ordered Hf₀.₅Zr₀.₅O₂ (Pc), W-vacancy pair (W_Hf–V_O), polar orthorhombic phase, Hf and Zr in alternate (001) planes, charge +3, spin 1/2, on the O site with 2 Hf and 2 Zr at a mean 2.19 Å, about C1 symmetry, nucleus: O with 1 W at 1.98 Å and 2 Zr at 2.08 to 2.21 Å, 1.98 Å from the atom with the most spin
functional: PBEsol on HSE06 geometries
isotropic ¹⁷O hyperfine coupling a: -1.92 MHz
axial ¹⁷O hyperfine coupling b (A∥ = a + 2b): -7.25 MHz
net spin on the atom (in its Voronoi cell): 0.061 electrons

beta-Ga₂O₃ (C2/m), Fe-Ge pair (Fe_Ga–Ge_Ga), charge 0, spin 2, on the Ga site with 4 O at a mean 1.84 Å and the Ga site with 6 O at a mean 2.00 Å, about C1 symmetry, nucleus: O with 1 Ge at 1.73 Å, 1 Ga at 1.97 Å and 1 Fe at 2.13 Å, 2.13 Å from the atom with the most spin
functional: HSE06 hybrid DFT
isotropic ¹⁷O hyperfine coupling a: -11.7 MHz
axial ¹⁷O hyperfine coupling b (A∥ = a + 2b): -1.57 MHz
quadrupole coupling eQVzz/h of ¹⁷O: -6.59 MHz
field-gradient asymmetry η: 0.46
net spin on the atom (in its Voronoi cell): 0.037 electrons
net s spin on the atom (in its PAW sphere): 0.005 electrons

monoclinic HfO₂, Sr-W pair (Sr_Hf–W_Hf), charge -1, spin 1/2, about C1 symmetry, nucleus: O with 3 Hf at 2.08 to 2.37 Å, 1 W at 2.23 Å and 1 O at 2.33 Å, 2.23 Å from the atom with the most spin
functional: HSE06 hybrid DFT
isotropic ¹⁷O hyperfine coupling a: -1.41 MHz
axial ¹⁷O hyperfine coupling b (A∥ = a + 2b): -3.13 MHz
quadrupole coupling eQVzz/h of ¹⁷O: -2.08 MHz
field-gradient asymmetry η: 0.88
net spin on the atom (in its Voronoi cell): 0.024 electrons
net p spin on the atom (in its PAW sphere): 0.004 electrons

monoclinic ZrO2 (P21/c), Nb on Zr's site next to Y on Zr's site, charge -1, spin 1/2, about C1 symmetry, nucleus: O with 1 Zr at 2.01 Å, 1 Nb at 2.03 Å and 1 Y at 2.29 Å, 2.03 Å from the atom with the most spin
functional: PBEsol on HSE06 geometries
isotropic ¹⁷O hyperfine coupling a: 4.53 MHz
axial ¹⁷O hyperfine coupling b (A∥ = a + 2b): -3.36 MHz
quadrupole coupling eQVzz/h of ¹⁷O: -1.48 MHz
net spin on the atom (in its Voronoi cell): 0.036 electrons

hexagonal La₂O₃, N-Zr pair (N_O–Zr_La), charge +1, spin 1/2, on the O site with 6 La at a mean 2.73 Å, about C1 symmetry, nucleus: O with 4 La at 2.36 to 2.50 Å, 4.87 Å from the atom with the most spin
functional: DD-PBE0 on HSE06 geometries
remark: this charge is never the stable one
isotropic ¹⁷O hyperfine coupling a: -4.75 MHz
axial ¹⁷O hyperfine coupling b (A∥ = a + 2b): -2.13 MHz
quadrupole coupling eQVzz/h of ¹⁷O: -0.73 MHz
net spin on the atom (in its Voronoi cell): 0.012 electrons

sapphire (Al₂O₃), Si-O pair (Si_Al–Oᵢ), charge 0, spin 1/2, about C1 symmetry, nucleus: O with 4 Al at 1.86 to 1.98 Å, 4.04 Å from the atom with the most spin
functional: HSE06 hybrid DFT
remark: this charge is never the stable one
isotropic ¹⁷O hyperfine coupling a: -19.3 MHz
axial ¹⁷O hyperfine coupling b (A∥ = a + 2b): -5.18 MHz
quadrupole coupling eQVzz/h of ¹⁷O: 2.14 MHz
field-gradient asymmetry η: 0.69
net spin on the atom (in its Voronoi cell): 0.028 electrons
net s spin on the atom (in its PAW sphere): 0.002 electrons

bixbyite Y₂O₃, Si-vacancy pair (Si_Y–V_Y), charge -1, spin 1/2, on the Y site with 6 O at a mean 2.28 Å and the Y site with 6 O at a mean 2.28 Å, about C1 symmetry, nucleus: O with 1 Si at 1.68 Å and 3 Y at 2.53 to 2.87 Å, 2.72 Å from the atom with the most spin
functional: PBEsol on HSE06 geometries
remark: this charge is never the stable one
isotropic ¹⁷O hyperfine coupling a: -9.41 MHz
axial ¹⁷O hyperfine coupling b (A∥ = a + 2b): -16.4 MHz
quadrupole coupling eQVzz/h of ¹⁷O: -3.33 MHz
net spin on the atom (in its Voronoi cell): 0.103 electrons

MgO, Ga-vacancy pair (Ga_Mg–V_Mg), charge +2, spin 3/2, about C2v symmetry, nucleus: O with 5 Mg at 2.13 to 2.23 Å, with the most spin, mean of 2 alike
functional: DD-PBE0 on HSE06 geometries
isotropic ¹⁷O hyperfine coupling a: -17.1 MHz
axial ¹⁷O hyperfine coupling b (A∥ = a + 2b): -40.1 MHz
quadrupole coupling eQVzz/h of ¹⁷O: -15.2 MHz
net spin on the atom (in its Voronoi cell): 0.814 electrons

rutile SnO₂ (P4₂/mnm), Ag replacing Sn, charge 0, spin 1/2, about C2h symmetry, nucleus: O with 1 Ag at 2.02 Å and 2 Sn at 2.08 Å, 2.02 Å from the atom with the most spin, mean of 2 alike
functional: HSE06 hybrid DFT
isotropic ¹⁷O hyperfine coupling a: -19.2 MHz
axial ¹⁷O hyperfine coupling b (A∥ = a + 2b): -5.90 MHz
quadrupole coupling eQVzz/h of ¹⁷O: 9.30 MHz
field-gradient asymmetry η: 0.80
net spin on the atom (in its Voronoi cell): 0.032 electrons
net s spin on the atom (in its PAW sphere): 0.002 electrons

anatase TiO₂ (I4₁/amd), Cr replacing Ti, charge +2, spin 1, about Cs symmetry, nucleus: O with 3 Ti at 1.92 to 1.99 Å, 4.35 Å from the atom with the most spin, mean of 2 alike
functional: PBEsol on HSE06 geometries
remark: a lower, rearranged state exists; the ground state is unsure; not a gapped ground state in this method
isotropic ¹⁷O hyperfine coupling a: -2.55 MHz
axial ¹⁷O hyperfine coupling b (A∥ = a + 2b): -3.75 MHz
quadrupole coupling eQVzz/h of ¹⁷O: -0.91 MHz
net spin on the atom (in its Voronoi cell): 0.047 electrons

quartz (SiO₂) (P3₂21), Al-Ga pair (Al_Si–Ga_Si), charge -1, spin 1/2, about C1 symmetry, nucleus: O with 1 Si at 1.58 Å and 1 Al at 1.71 Å, 2.71 Å from the atom with the most spin
functional: PBEsol on HSE06 geometries
isotropic ¹⁷O hyperfine coupling a: -6.98 MHz
axial ¹⁷O hyperfine coupling b (A∥ = a + 2b): -14.7 MHz
quadrupole coupling eQVzz/h of ¹⁷O: -2.79 MHz
net spin on the atom (in its Voronoi cell): 0.092 electrons

tetragonal SrTiO₃, Mn replacing Ti, charge 0, spin 3/2, about C1 symmetry, nucleus: O with 1 Mn at 1.88 Å, 1 Ti at 2.04 Å and 3 Sr at 2.65 to 2.78 Å, 1.88 Å from the atom with the most spin
functional: r²SCAN on HSE06 geometries
remark: some of the distortion may be the host's own; its structure isn't quite that of the measured centre; in a test radical the isotropic part was over 25% off the all-electron value
isotropic ¹⁷O hyperfine coupling a: -1.83 MHz
axial ¹⁷O hyperfine coupling b (A∥ = a + 2b): 3.34 MHz

ZrSiO4 (I41/amd), Y on Zr's site, charge +1, spin 1, about C1 symmetry, nucleus: O with 1 Si at 1.66 Å and 2 Zr at 2.22 to 2.29 Å, 6.87 Å from the atom with the most spin
functional: DD-PBE0 on HSE06 geometries
isotropic ¹⁷O hyperfine coupling a: -25.0 MHz
axial ¹⁷O hyperfine coupling b (A∥ = a + 2b): -27.8 MHz
net spin on the atom (in its Voronoi cell): 0.335 electrons

α-quartz GeO2 (P3121), S on O's site, charge +1, spin 1/2, about C1 symmetry, nucleus: O with 2 Ge at 1.73 to 1.75 Å, 3.02 Å from the atom with the most spin
functional: r²SCAN on HSE06 geometries
remark: a lower, rearranged state exists; in a test radical the isotropic part was over 25% off the all-electron value
isotropic ¹⁷O hyperfine coupling a: -6.21 MHz
axial ¹⁷O hyperfine coupling b (A∥ = a + 2b): -6.99 MHz